Relaxed structures from a DFT study of an O vacancy near the interface of amorphous SiO2 on β-Ga2O3(-201)

They can include metastable forms and reference structures, such as a clean host or a free molecule. Learned potentials proposed many of the starting structures, and made any amorphous part.

A periodic cell (Ga60O155Si33, charge +2), relaxed in HSE06:
248
Lattice="10.5862 0 0 0.3246 10.5813 0 0 0 27.0751" pbc="T T T"
O 5.823 7.635 0.118
Ga 3.903 7 0.256
Ga 8.012 0.733 0.396
Ga 10.286 3.006 0.707
Ga 1.79 4.85 0.745
O 3.541 5.293 0.802
O 9.78 1.236 0.869
O 8.078 9.528 0.884
O 9.023 6.691 1.074
O 1.431 3.151 1.222
Ga 6.388 8.999 1.224
O 10.797 9.018 1.242
O 2.051 0.452 1.256
O 6.919 1.785 1.381
O 3.005 8.123 1.398
O 4.119 2.508 1.501
O 6.336 4.686 1.518
O 5.107 10.217 1.491
O 9.066 4.001 1.582
O 0.829 6.111 1.652
Ga 4.58 4.204 2.242
Ga 9.07 8.509 2.181
Ga 0.139 0.176 2.324
Ga 5.316 1.318 2.327
Ga 7.463 3.325 2.325
Ga 3.505 9.74 2.433
Ga 2.489 2.206 2.479
Ga 1.452 7.651 2.481
Ga 9.728 5.551 2.582
Ga 6.666 6.136 2.6
O 7.064 8.002 2.777
O 9.511 10.094 3.235
O 0.798 1.603 3.349
O 1.706 9.397 3.348
O 3.014 3.797 3.416
O 5.027 5.824 3.365
O 10.035 7.37 3.419
O 3.51 0.837 3.474
O 5.813 2.986 3.455
O 6.404 0.131 3.556
O 8.559 2.314 3.624
O 8.031 5.369 3.577
O 4.512 8.618 3.639
O 0.168 4.437 3.725
O 2.307 6.594 3.775
Ga 8.052 0.647 4.18
Ga 10.231 2.753 4.236
Ga 6.141 9.145 4.237
Ga 1.859 4.883 4.288
Ga 3.999 6.984 4.3
Ga 3.43 0.972 5.342
Ga 5.619 3.112 5.288
Ga 9.957 7.365 5.31
Ga 1.554 9.464 5.265
Ga 7.835 5.234 5.434
O 5.137 1.417 5.835
O 1.057 7.796 5.847
O 3.246 9.86 5.831
O 7.317 3.547 5.868
O 9.532 5.683 5.915
O 0.057 0.07 6.016
O 7.905 0.73 6.04
O 6.593 6.433 6.024
O 8.729 8.537 5.983
O 2.27 2.173 6.088
O 10.107 2.841 6.088
O 4.455 4.28 6.083
O 1.701 4.945 6.128
O 3.855 7.063 6.122
O 6.03 9.183 6.052
Ga 9.397 10.056 7.043
Ga 6.109 0.382 7.134
Ga 0.711 1.582 7.1
Ga 8.319 2.468 7.103
Ga 2.913 3.691 7.136
Ga 5.06 5.813 7.116
Ga 2.087 6.694 7.124
Ga 7.205 7.949 7.102
Ga 4.235 8.828 7.145
Ga 10.534 4.566 7.157
O 9.503 1.224 8.091
O 3.289 5.43 8.125
O 5.455 7.575 8.089
O 2.686 8.231 8.113
O 7.615 9.688 8.076
O 4.857 10.387 8.092
O 6.782 1.891 8.153
O 1.108 3.319 8.169
O 8.953 3.981 8.153
O 0.554 6.107 8.152
O 10.423 8.958 8.236
O 1.714 0.491 8.316
O 6.117 4.729 8.301
O 8.262 6.825 8.271
O 3.937 2.615 8.363
Ga 9.939 7.296 8.844
Ga 7.782 5.169 8.919
Ga 1.511 9.407 8.883
Ga 3.382 0.959 8.983
Ga 5.611 3.077 8.958
Ga 9.369 1.286 9.938
Ga 3.132 5.499 9.986
Ga 5.28 7.657 9.963
Ga 7.443 9.784 9.962
Ga 0.954 3.39 10.054
O 4.831 5.95 10.444
O 7.008 8.054 10.398
O 9.171 10.192 10.401
O 0.432 1.726 10.577
O 2.636 3.846 10.595
O 9.823 7.276 10.69
O 4.198 8.891 10.698
O 1.322 9.377 10.71
O 5.986 0.32 10.827
O 3.153 1.118 10.791
O 5.636 3.213 10.802
O 7.662 5.178 10.778
O 2.046 6.732 10.8
O 10.355 4.539 10.928
O 8.333 2.235 11.237
Ga 7.968 7.001 11.627
Ga 10.226 9.123 11.632
Ga 0.492 6.143 11.689
Ga 5.735 4.901 11.767
Ga 2.716 8.335 11.759
Ga 1.493 0.662 11.92
Ga 6.427 1.809 11.958
Ga 3.541 2.754 11.999
Ga 8.768 4.089 11.973
Ga 4.679 10.41 11.979
O 8.641 8.602 12.476
O 10.384 0.126 12.646
O 6.356 6.429 12.638
O 2.947 9.971 12.694
O 4.769 1.555 12.772
O 4.187 4.392 12.77
O 0.666 7.792 12.846
Ga 9.116 1.361 12.894
O 1.93 2.275 12.925
O 8.94 5.886 12.946
O 1.397 5.11 13.022
O 3.652 7.256 13.047
O 7.025 3.587 13.097
O 5.691 9.319 13.222
O 7.484 0.691 13.33
O 9.682 3.046 13.336
Ga 3.08 5.636 13.542
Ga 7.471 9.462 13.545
Ga 0.828 3.487 13.739
Ga 5.387 7.579 13.777
Si 8.368 6.479 14.421
Si 0.508 7.787 14.474
O 7.37 7.778 14.547
Si 6.972 3.741 14.744
O 0.777 9.291 14.96
O 7.726 5.144 15.133
O 1.642 6.805 15.082
O 9.745 7.094 15.059
O 5.415 3.769 15.212
O 7.593 2.445 15.528
O 0.702 4.127 15.458
O 4.85 7.123 15.466
O 3.113 5.043 15.568
O 9.136 0.227 15.683
Si 1.485 5.427 15.935
Si 0.39 10.33 16.116
O 3.124 2.632 16.23
Si 4.137 3.877 16.152
O 1 1.071 16.286
Si 7.997 1.151 16.402
O 6.751 0.245 16.933
Si 4.812 7.816 16.877
O 3.819 9.11 17
Si 2.062 1.897 17.2
O 6.303 8.334 17.322
O 0.961 5.869 17.383
O 0.523 9.46 17.463
O 4.651 4.234 17.637
O 8.799 1.627 17.716
O 4.219 6.788 18.036
O 2.993 0.944 18.08
Si 6.666 9.71 18.071
O 8.267 4.152 18.195
O 1.351 2.873 18.314
Si 3.753 10.016 18.342
Si 4.91 5.469 18.628
Si 8.476 2.701 18.834
O 6.448 5.895 18.82
Si 0.19 6.233 18.755
O 9.153 6.447 18.752
O 5.293 10.088 18.901
Si 0.969 9.159 18.98
Si 7.949 5.436 19.124
O 7.915 9.509 19.097
O 0.779 7.6 19.339
O 2.537 9.455 19.281
O 7.09 2.346 19.601
Si 0.62 3.376 19.665
O 0.523 4.982 19.725
O 9.746 2.716 19.826
O 10.504 10.072 19.826
O 4.28 4.909 20.045
Si 8.966 9.817 20.287
O 7.918 5.03 20.702
O 8.09 0.515 21.108
Si 7.015 1.688 21.073
O 1.345 2.995 21.074
O 5.498 1.137 21.259
O 9.109 8.625 21.378
Si 4.271 4.508 21.579
O 2.916 0.16 21.731
O 3.696 2.789 22.035
Si 4.17 1.122 22.135
O 7.375 2.852 22.147
Si 7.299 4.472 22.08
O 5.677 4.777 22.244
O 2.866 4.952 22.269
Si 2.125 3.499 22.357
O 0.934 9.003 22.58
Si 9.863 8.798 22.803
Si 2.217 9.988 22.854
O 8.075 5.198 23.267
O 1.258 0.705 23.531
O 9.263 10.141 23.495
O 4.552 0.843 23.668
O 9.381 7.5 23.655
O 1.417 3.215 23.761
O 3.296 9.354 23.88
Si 8.291 6.45 24.265
Si 0.821 1.875 24.506
O 6.819 7.046 24.598
O 9.82 1.762 24.69
Si 4.449 10.212 24.668
Si 8.958 0.361 24.893
O 5.661 9.231 25.028
O 4.188 7.009 25.513
Si 5.651 7.677 25.492
O 7.65 0.811 25.68
O 8.821 5.894 25.658
O 9.963 9.839 25.888
O 3.638 0.315 26.042
O 1.455 1.68 25.982
O 0.304 7.364 26.309
O 1.834 9.559 26.286
Si 2.179 0.396 26.703
O 0.187 4.729 26.736
Si 0.415 8.923 26.675
Si 9.894 6.16 26.824

A periodic cell (Ga60O155Si33, charge +2), relaxed in HSE06:
248
Lattice="10.5862 0 0 0.3246 10.5813 0 0 0 27.0751" pbc="T T T"
O 5.825 7.438 0.24
Ga 3.877 6.885 0.336
Ga 7.989 0.654 0.384
Ga 10.268 2.926 0.69
Ga 1.765 4.761 0.763
O 9.758 1.159 0.862
O 3.513 5.184 0.86
O 8.046 9.45 0.873
O 9.002 6.618 1.068
O 1.402 3.068 1.243
Ga 6.361 8.914 1.226
O 10.769 8.948 1.245
O 2.03 0.391 1.258
O 6.902 1.707 1.377
O 2.97 8.05 1.41
O 4.102 2.43 1.505
O 6.322 4.605 1.509
O 5.083 10.136 1.481
O 9.054 3.928 1.572
O 0.802 6.046 1.637
Ga 9.044 8.449 2.181
Ga 0.119 0.113 2.32
Ga 5.299 1.24 2.32
Ga 7.448 3.253 2.309
Ga 4.57 4.12 2.257
Ga 3.481 9.672 2.433
Ga 2.473 2.129 2.485
Ga 1.41 7.586 2.493
Ga 9.708 5.481 2.575
Ga 6.652 6.075 2.565
O 7.06 7.943 2.792
O 9.486 10.035 3.229
O 1.686 9.339 3.347
O 0.78 1.529 3.361
O 3.004 3.712 3.437
O 5.018 5.765 3.351
O 10.032 7.315 3.411
O 3.498 0.767 3.473
O 5.8 2.926 3.451
O 6.381 0.072 3.552
O 8.542 2.258 3.619
O 8.018 5.321 3.561
O 4.498 8.554 3.633
O 0.155 4.377 3.719
O 2.292 6.522 3.765
Ga 8.029 0.593 4.171
Ga 10.214 2.694 4.23
Ga 6.129 9.079 4.231
Ga 1.847 4.814 4.286
Ga 3.984 6.919 4.288
Ga 3.422 0.938 5.337
Ga 5.61 3.079 5.281
Ga 9.949 7.331 5.302
Ga 1.543 9.434 5.259
Ga 7.824 5.204 5.417
O 5.127 1.388 5.831
O 1.051 7.763 5.836
O 3.235 9.828 5.826
O 7.309 3.518 5.861
O 9.521 5.651 5.905
O 0.05 0.043 6.012
O 7.895 0.7 6.031
O 6.588 6.406 6.013
O 8.724 8.508 5.972
O 6.02 9.151 6.045
O 2.265 2.144 6.085
O 10.099 2.811 6.082
O 4.45 4.253 6.076
O 1.693 4.911 6.123
O 3.847 7.029 6.11
Ga 9.389 10.032 7.033
Ga 6.104 0.358 7.122
Ga 0.704 1.559 7.094
Ga 8.314 2.445 7.093
Ga 2.909 3.665 7.131
Ga 10.528 4.539 7.147
Ga 5.055 5.788 7.107
Ga 2.084 6.666 7.111
Ga 7.2 7.924 7.092
Ga 4.232 8.801 7.131
O 9.5 1.208 8.083
O 6.778 1.869 8.146
O 3.287 5.409 8.117
O 0.549 6.084 8.139
O 5.451 7.552 8.077
O 2.681 8.206 8.1
O 7.613 9.668 8.062
O 4.854 10.363 8.082
O 1.108 3.301 8.164
O 8.949 3.956 8.15
O 10.418 8.938 8.224
O 1.712 0.474 8.308
O 6.115 4.71 8.295
O 8.258 6.806 8.262
O 3.936 2.597 8.359
Ga 9.938 7.277 8.829
Ga 7.78 5.15 8.908
Ga 1.508 9.388 8.861
Ga 3.382 0.938 8.971
Ga 5.61 3.058 8.951
Ga 9.37 1.301 9.931
Ga 5.28 7.659 9.948
Ga 7.444 9.793 9.944
Ga 0.961 3.399 10.047
Ga 3.135 5.505 9.976
O 4.834 5.954 10.438
O 7.006 8.065 10.38
O 9.17 10.208 10.384
O 0.434 1.738 10.571
O 2.643 3.855 10.595
O 9.824 7.282 10.675
O 4.194 8.903 10.666
O 1.32 9.386 10.688
O 5.989 0.341 10.798
O 3.157 1.127 10.779
O 5.645 3.219 10.796
O 7.67 5.184 10.768
O 2.04 6.741 10.771
O 10.364 4.55 10.923
O 8.338 2.253 11.238
Ga 7.983 7.018 11.599
Ga 10.23 9.145 11.61
Ga 0.494 6.16 11.679
Ga 2.708 8.353 11.725
Ga 5.751 4.906 11.76
Ga 1.497 0.681 11.913
Ga 6.435 1.815 11.944
Ga 4.675 10.433 11.942
Ga 3.551 2.771 11.994
Ga 8.777 4.109 11.969
O 8.648 8.625 12.447
O 10.387 0.145 12.631
O 6.372 6.448 12.61
O 2.95 9.983 12.672
O 4.776 1.569 12.758
O 4.207 4.401 12.778
O 0.68 7.825 12.828
Ga 9.127 1.385 12.898
O 1.938 2.292 12.92
O 8.962 5.919 12.931
O 1.409 5.136 13.011
O 3.655 7.266 12.99
O 7.026 3.641 13.104
O 5.707 9.351 13.162
O 7.491 0.72 13.324
O 9.694 3.072 13.333
Ga 3.095 5.654 13.52
Ga 7.482 9.491 13.519
Ga 0.841 3.514 13.729
Ga 5.389 7.617 13.689
Si 8.392 6.536 14.398
Si 0.53 7.839 14.457
O 7.383 7.823 14.513
Si 6.999 3.811 14.75
O 0.815 9.339 14.946
O 9.761 7.159 15.041
O 7.757 5.211 15.129
O 1.653 6.849 15.069
O 5.463 3.855 15.294
O 0.738 4.163 15.447
O 4.842 7.254 15.385
O 7.647 2.52 15.509
O 3.141 5.111 15.558
O 9.205 0.33 15.657
Si 1.506 5.472 15.922
Si 0.441 10.388 16.099
Si 4.168 3.987 16.206
O 1.094 1.097 16.284
O 3.183 2.726 16.313
Si 8.07 1.245 16.393
Si 4.851 8.036 16.742
O 6.818 0.361 16.937
O 3.886 9.35 16.868
Si 2.088 1.97 17.231
O 6.36 8.479 17.195
O 0.998 5.898 17.381
O 0.501 9.515 17.45
O 8.872 1.724 17.707
O 4.621 4.451 17.698
O 4.247 7.059 17.928
Si 6.721 9.802 18.038
O 3.013 1.063 18.172
O 8.123 4.174 18.199
O 1.29 2.932 18.282
Si 3.79 10.12 18.297
Si 4.922 5.771 18.557
O 9.189 6.431 18.736
Si 8.445 2.742 18.849
O 6.471 6.09 18.819
Si 0.23 6.258 18.756
O 5.331 10.136 18.86
Si 0.989 9.203 18.951
Si 7.935 5.491 19.106
O 7.952 9.556 19.08
O 2.572 9.473 19.174
O 0.795 7.644 19.319
O 7.068 2.276 19.576
Si 0.623 3.418 19.674
O 0.589 5.032 19.747
O 9.709 2.842 19.848
O 10.539 10.101 19.839
O 4.182 5.482 20.022
Si 8.994 9.84 20.294
O 7.887 5.059 20.68
O 1.416 2.954 21.002
O 8.099 0.525 21.129
Si 6.936 1.625 21.053
O 5.464 0.987 21.25
O 9.13 8.606 21.343
Si 4.267 5.033 21.507
O 3.3 10.346 21.791
Si 7.275 4.466 22.039
O 7.207 2.858 22.09
Si 4.168 0.83 22.197
O 5.667 4.941 22.172
O 3.553 2.336 22.285
Si 2.224 3.238 22.345
O 2.923 4.758 22.266
O 0.915 8.853 22.666
Si 9.835 8.706 22.802
Si 2.241 9.779 22.949
O 8.05 5.1 23.27
O 9.218 10.035 23.493
O 1.355 0.571 23.562
O 9.315 7.403 23.618
O 4.718 0.445 23.658
O 1.353 3.114 23.698
O 3.273 9.133 24.027
Si 8.272 6.345 24.278
Si 0.831 1.771 24.471
O 9.828 1.632 24.627
O 6.79 6.902 24.646
Si 4.457 10.009 24.757
Si 8.94 0.269 24.88
O 5.637 9.057 25.272
O 4.196 6.81 25.599
Si 5.653 7.481 25.611
O 7.646 0.753 25.67
O 8.836 5.802 25.657
O 9.927 9.742 25.883
O 3.608 0.268 26.031
O 1.419 1.626 25.981
O 0.297 7.291 26.309
O 1.803 9.508 26.302
Si 2.153 0.346 26.701
O 0.184 4.646 26.736
Si 0.393 8.851 26.678
Si 9.897 6.083 26.833

A periodic cell (Ga60O155Si33, charge +1, net moment 1 μB), relaxed in HSE06:
248
Lattice="10.5862 0 0 0.3246 10.5813 0 0 0 27.0751" pbc="T T T"
O 5.837 7.392 0.273
Ga 7.997 0.647 0.363
Ga 3.884 6.876 0.352
Ga 10.28 2.921 0.652
Ga 1.764 4.766 0.754
O 9.757 1.16 0.868
O 3.512 5.178 0.882
O 8.048 9.446 0.872
O 9.007 6.607 1.059
O 2.034 0.403 1.248
O 1.401 3.077 1.246
Ga 6.361 8.906 1.201
O 10.771 8.944 1.249
O 6.914 1.696 1.374
O 2.976 8.047 1.419
O 4.11 2.427 1.503
O 6.329 4.594 1.503
O 5.09 10.131 1.477
O 9.069 3.913 1.563
O 0.82 6.039 1.662
Ga 9.047 8.451 2.179
Ga 0.122 0.117 2.307
Ga 5.308 1.236 2.31
Ga 7.459 3.247 2.296
Ga 4.575 4.116 2.255
Ga 3.482 9.674 2.42
Ga 2.476 2.125 2.471
Ga 6.661 6.077 2.537
Ga 1.414 7.588 2.495
Ga 9.719 5.474 2.557
O 7.067 7.946 2.79
O 9.491 10.037 3.23
O 5.032 5.767 3.344
O 1.689 9.342 3.345
O 0.785 1.525 3.362
O 5.807 2.924 3.447
O 3.011 3.702 3.443
O 10.032 7.317 3.408
O 3.5 0.765 3.467
O 8.024 5.324 3.546
O 6.382 0.077 3.557
O 8.544 2.262 3.623
O 4.5 8.559 3.633
O 0.155 4.379 3.726
O 2.299 6.526 3.775
Ga 8.033 0.594 4.166
Ga 10.22 2.693 4.222
Ga 6.136 9.075 4.22
Ga 1.852 4.814 4.277
Ga 3.996 6.919 4.282
Ga 3.424 0.94 5.328
Ga 5.614 3.081 5.274
Ga 9.952 7.332 5.295
Ga 1.546 9.437 5.254
Ga 7.826 5.206 5.399
O 5.127 1.391 5.829
O 1.051 7.767 5.835
O 3.236 9.832 5.826
O 7.311 3.523 5.857
O 9.52 5.654 5.902
O 0.054 0.044 6.014
O 7.899 0.703 6.029
O 6.593 6.407 6.01
O 8.729 8.51 5.972
O 6.025 9.151 6.038
O 2.269 2.144 6.085
O 10.102 2.812 6.079
O 4.455 4.254 6.074
O 1.697 4.912 6.119
O 3.854 7.03 6.107
Ga 9.392 10.035 7.034
Ga 6.107 0.36 7.117
Ga 0.706 1.561 7.094
Ga 8.317 2.448 7.09
Ga 2.912 3.667 7.129
Ga 10.53 4.541 7.14
Ga 5.06 5.789 7.105
Ga 2.087 6.667 7.105
Ga 7.204 7.925 7.088
Ga 4.237 8.802 7.125
O 9.502 1.212 8.085
O 6.779 1.873 8.141
O 8.952 3.959 8.147
O 3.289 5.411 8.115
O 0.55 6.086 8.133
O 5.455 7.554 8.074
O 2.685 8.207 8.094
O 7.615 9.671 8.059
O 4.857 10.364 8.077
O 1.11 3.304 8.161
O 10.423 8.939 8.223
O 1.716 0.474 8.306
O 6.119 4.712 8.291
O 8.263 6.808 8.26
O 3.941 2.598 8.356
Ga 9.942 7.278 8.831
Ga 7.784 5.153 8.909
Ga 1.513 9.388 8.861
Ga 3.386 0.94 8.97
Ga 5.613 3.061 8.952
Ga 9.371 1.306 9.936
Ga 5.283 7.661 9.948
Ga 7.445 9.797 9.944
Ga 0.962 3.404 10.046
Ga 3.136 5.509 9.978
O 4.838 5.954 10.431
O 7.01 8.067 10.374
O 9.174 10.208 10.376
O 0.44 1.74 10.563
O 2.646 3.855 10.587
O 9.827 7.285 10.675
O 4.194 8.905 10.661
O 1.322 9.389 10.687
O 5.99 0.349 10.79
O 3.159 1.129 10.776
O 5.649 3.226 10.795
O 7.675 5.188 10.766
O 2.037 6.749 10.76
O 10.365 4.554 10.92
O 8.34 2.257 11.24
Ga 7.982 7.022 11.603
Ga 10.232 9.147 11.611
Ga 0.5 6.162 11.683
Ga 2.71 8.353 11.728
Ga 5.746 4.91 11.769
Ga 1.498 0.687 11.911
Ga 6.438 1.822 11.946
Ga 4.677 10.438 11.941
Ga 3.548 2.782 12.003
Ga 8.776 4.113 11.973
O 8.645 8.634 12.44
O 10.386 0.152 12.624
O 6.37 6.459 12.602
O 2.951 9.987 12.668
O 4.776 1.575 12.753
O 4.198 4.414 12.776
O 0.681 7.832 12.828
Ga 9.128 1.388 12.919
O 1.934 2.298 12.915
O 8.962 5.923 12.93
O 1.421 5.136 13.001
O 3.657 7.264 12.983
O 7.022 3.644 13.105
O 5.71 9.353 13.153
O 7.487 0.72 13.314
O 9.699 3.076 13.33
Ga 7.483 9.492 13.527
Ga 3.096 5.665 13.564
Ga 0.845 3.524 13.737
Ga 5.388 7.622 13.697
Si 8.395 6.535 14.404
Si 0.531 7.847 14.461
O 7.387 7.824 14.506
Si 6.988 3.812 14.759
O 0.807 9.347 14.947
O 9.762 7.162 15.037
O 7.757 5.21 15.124
O 1.655 6.849 15.06
O 5.45 3.867 15.285
O 0.724 4.182 15.441
O 4.845 7.241 15.38
O 7.635 2.516 15.505
O 9.197 0.343 15.636
O 3.131 5.114 15.558
Si 1.498 5.481 15.937
Si 0.431 10.402 16.101
Si 4.165 3.992 16.225
O 1.087 1.107 16.267
O 3.174 2.728 16.279
Si 8.068 1.248 16.406
Si 4.851 7.998 16.76
O 6.822 0.353 16.937
O 3.877 9.312 16.866
Si 2.092 1.974 17.22
O 6.361 8.473 17.183
O 0.97 5.92 17.376
O 0.477 9.532 17.449
O 8.891 1.723 17.7
O 4.603 4.44 17.704
O 4.246 7.025 17.924
Si 6.713 9.791 18.041
O 3.024 1.048 18.128
O 8.157 4.157 18.21
O 1.307 2.94 18.266
Si 3.779 10.102 18.285
Si 4.883 5.739 18.635
O 9.167 6.427 18.744
O 6.461 6.06 18.788
Si 0.204 6.255 18.769
O 5.318 10.12 18.849
Si 8.479 2.73 18.869
Si 0.964 9.21 18.956
Si 7.913 5.472 19.12
O 7.94 9.552 19.086
O 2.547 9.487 19.164
O 0.769 7.651 19.311
O 7.1 2.24 19.568
Si 0.667 3.411 19.687
O 0.581 5.026 19.738
O 9.757 2.807 19.85
O 10.513 10.107 19.843
O 4.166 5.456 20.047
Si 8.97 9.842 20.312
O 7.878 5.036 20.682
O 1.496 2.948 20.98
Si 6.908 1.632 21.06
O 8.062 0.508 21.158
O 5.438 0.977 21.23
O 9.13 8.596 21.345
Si 4.207 5.588 21.672
O 3.301 10.3 21.814
Si 7.165 4.484 22.029
O 7.173 2.86 22.086
Si 4.169 0.799 22.213
O 5.631 4.976 22.158
Si 2.304 3.286 22.334
O 2.944 4.767 22.298
O 3.524 2.251 22.414
O 0.92 8.814 22.674
Si 9.843 8.68 22.799
Si 2.248 9.739 22.966
O 8.02 5.084 23.253
O 9.235 10.01 23.5
O 4.784 0.339 23.638
O 1.335 0.507 23.612
O 9.312 7.383 23.619
O 1.343 3.098 23.654
O 3.272 9.103 24.065
Si 8.256 6.318 24.246
Si 0.835 1.777 24.432
O 9.826 1.638 24.614
O 6.798 6.919 24.661
Si 4.461 9.986 24.765
Si 8.95 0.273 24.864
O 5.611 9.047 25.38
O 8.822 5.781 25.638
O 4.201 6.779 25.626
Si 5.654 7.455 25.628
O 7.65 0.75 25.658
O 9.928 9.762 25.902
O 3.595 0.3 26.002
O 1.387 1.64 25.978
O 0.286 7.294 26.309
O 1.807 9.507 26.319
Si 2.143 0.365 26.677
O 0.187 4.656 26.733
Si 0.393 8.856 26.676
Si 9.878 6.082 26.8
